Simulation summary

Compound & Space group & Functional & Result \\
\hline
NbTa2Se4 & C2/m & DFT (r2SCAN) & field gradient Vzz (Ta) 0.58 ×10²¹ V/m²; field gradient's asymmetry (Ta) 0.67; quadrupole coupling size (Ta) 44.4 MHz; highest NQR line (Ta) 9.07 MHz; field gradient Vzz (Nb) -1.61 ×10²¹ V/m²; field gradient's asymmetry (Nb) 0.79 \\
Ti3O5(SeO3) & P1 & DFT (r2SCAN) & field gradient Vzz (Se) -35.4 ×10²¹ V/m²; field gradient's asymmetry (Se) 0.16 \\
Ba14LiNa14N6 & Fm-3m & DFT (r2SCAN) & field gradient Vzz (Li) 0.00 ×10²¹ V/m²; field gradient Vzz (N) -0.58 ×10²¹ V/m²; field gradient's asymmetry (N) 0.00; quadrupole coupling size (N) 0.288 MHz; highest NQR line (N) 0.216 MHz \\
La2BaS4 & Cmcm & r²SCAN+rVV10 & field gradient Vzz (Ba) 7.87 ×10²¹ V/m²; field gradient's asymmetry (Ba) 0.33; quadrupole coupling size (Ba) 44.9 MHz; highest NQR line (Ba) 22.8 MHz; field gradient Vzz (La) -7.18 ×10²¹ V/m²; field gradient's asymmetry (La) 0.59 \\
GeSeS & Pmm2 & r²SCAN+rVV10 & field gradient Vzz (Ge) -0.52 ×10²¹ V/m²; field gradient's asymmetry (Ge) 0.45; quadrupole coupling size (Ge) 2.49 MHz; highest NQR line (Ge) 0.407 MHz; field gradient Vzz (Se) -49.2 ×10²¹ V/m²; field gradient's asymmetry (Se) 0.33 \\
MnCu3CsSe4 & P2_1/m & DFT (r2SCAN) & field gradient Vzz (Cs) 2.50 ×10²¹ V/m²; field gradient's asymmetry (Cs) 0.26; quadrupole coupling size (Cs) 0.208 MHz; highest NQR line (Cs) 0.044 MHz; field gradient Vzz (Mn) -2.20 ×10²¹ V/m²; field gradient's asymmetry (Mn) 0.17 \\
Gd4Te3Se4 & C2/m & r²SCAN+rVV10 & field gradient Vzz (Gd) 4.93 ×10²¹ V/m²; field gradient's asymmetry (Gd) 0.23; quadrupole coupling size (Gd) 151 MHz; highest NQR line (Gd) 76.3 MHz \\
Fe2Ba2OSe2F2 & I4/mmm & DFT (r2SCAN) & field gradient Vzz (F) 1.18 ×10²¹ V/m²; field gradient's asymmetry (F) 0.00 \\
Ga3Ti4Hf2N3 & C2/c & DFT (r2SCAN) & field gradient Vzz (Hf) 3.32 ×10²¹ V/m²; field gradient's asymmetry (Hf) 0.09; quadrupole coupling size (Hf) 270 MHz; highest NQR line (Hf) 57.9 MHz \\
NaO4 & P4/mbm & DFT (r2SCAN) & field gradient Vzz (Na) 0.83 ×10²¹ V/m²; field gradient's asymmetry (Na) 0.13; quadrupole coupling size (Na) 2.08 MHz; highest NQR line (Na) 1.04 MHz; field gradient Vzz (O) 19.2 ×10²¹ V/m²; field gradient's asymmetry (O) 0.78 \\
CrW3B2 & Fmm2 & DFT (r2SCAN) & field gradient Vzz (Cr) 1.91 ×10²¹ V/m²; field gradient's asymmetry (Cr) 0.77; quadrupole coupling size (Cr) 6.91 MHz; highest NQR line (Cr) 3.78 MHz; field gradient Vzz (B) 1.21 ×10²¹ V/m²; field gradient's asymmetry (B) 0.25 \\
Ta2Ba4O9 & C2/c & DFT (r2SCAN) & field gradient Vzz (Ta) 18.3 ×10²¹ V/m²; field gradient's asymmetry (Ta) 0.88; quadrupole coupling size (Ta) 1405 MHz; highest NQR line (Ta) 276 MHz \\